Simulation summary

- LaPdP (space group P63/mmc): r2SCAN Drude plasma energy ħΩ_p 1.73 eV, √⟨v_F²⟩ 3.99 ×10⁵ m/s, electrical resistivity times electron MFP 72.4 ×10⁻¹⁶ Ω m², min. plasma freq. 0.95 eV, maximum plasma frequency 2.01 eV, ρλ along the most favorable axis 56.3 ×10⁻¹⁶ Ω m²
- MgIn2Bi (space group P4/mmm, tetragonal): r2SCAN+rVV10 Drude plasma energy ħΩ_p 7.57 eV, √⟨v_F²⟩ 12.5 ×10⁵ m/s, electrical resistivity times electron MFP 11.1 ×10⁻¹⁶ Ω m², min. plasma freq. 7.54 eV, maximum plasma frequency 7.64 eV, ρλ along the most favorable axis 10.9 ×10⁻¹⁶ Ω m²
- Sr2AuAs2 (space group C2/m, monoclinic): r2SCAN+rVV10 Drude plasma energy ħΩ_p 1.30 eV, √⟨v_F²⟩ 6.25 ×10⁵ m/s, electrical resistivity times electron MFP 186 ×10⁻¹⁶ Ω m², min. plasma freq. 0.52 eV, maximum plasma frequency 1.83 eV, ρλ along the most favorable axis 99.9 ×10⁻¹⁶ Ω m²
- Y2IrPtC (space group P4/mmm, tetragonal): r2SCAN Drude plasma energy ħΩ_p 5.48 eV, √⟨v_F²⟩ 7.62 ×10⁵ m/s, electrical resistivity times electron MFP 12.7 ×10⁻¹⁶ Ω m², min. plasma freq. 4.34 eV, maximum plasma frequency 7.24 eV, ρλ along the most favorable axis 7.58 ×10⁻¹⁶ Ω m²
- CoSn8 (space group P-62m, hexagonal): r2SCAN Drude plasma energy ħΩ_p 4.94 eV, √⟨v_F²⟩ 6.50 ×10⁵ m/s, electrical resistivity times electron MFP 14.1 ×10⁻¹⁶ Ω m², min. plasma freq. 4.23 eV, maximum plasma frequency 6.12 eV, ρλ along the most favorable axis 8.99 ×10⁻¹⁶ Ω m²
- Co3Ta2S8 (space group Pbam): r2SCAN Drude plasma energy ħΩ_p 0.96 eV, √⟨v_F²⟩ 1.78 ×10⁵ m/s, electrical resistivity times electron MFP 101 ×10⁻¹⁶ Ω m², min. plasma freq. 0.52 eV, maximum plasma frequency 1.46 eV, ρλ along the most favorable axis 47.0 ×10⁻¹⁶ Ω m²
- Fe2CoPt6 (space group Fmmm, orthorhombic): r2SCAN Drude plasma energy ħΩ_p 6.49 eV, √⟨v_F²⟩ 7.13 ×10⁵ m/s, electrical resistivity times electron MFP 9.43 ×10⁻¹⁶ Ω m², min. plasma freq. 5.40 eV, maximum plasma frequency 6.98 eV, ρλ along the most favorable axis 7.96 ×10⁻¹⁶ Ω m²
- GeNbTe (space group P4/nmm, tetragonal): r2SCAN+rVV10 Drude plasma energy ħΩ_p 3.29 eV, √⟨v_F²⟩ 4.35 ×10⁵ m/s, electrical resistivity times electron MFP 20.5 ×10⁻¹⁶ Ω m², min. plasma freq. 1.56 eV, maximum plasma frequency 3.87 eV, ρλ along the most favorable axis 14.9 ×10⁻¹⁶ Ω m²